Calculated properties

Within r²SCAN, TaRhCo [P6$_3$/mmc, No. 194] is found to have a lowest zone-center optical phonon frequency (negative if imaginary) of 73.59 cm-1.

ScIrNiIn [F$\bar{4}$3m, No. 216] was studied in r²SCAN, where its lowest zone-center optical phonon frequency (negative if imaginary) equals 124.1 cm-1.

Within GGA-PBEsol, BaNi2P2 [I4/mmm] (at 4.5 GPa) is found to have a lowest zone-center optical phonon frequency (negative if imaginary) of 114.9 cm-1.

Within SevenNet-l3i5 (machine-learned potential), K$_2$RbErI$_6$ [R3, No. 146] is found to have a lowest zone-center optical phonon frequency (negative if imaginary) of 21.74 cm-1.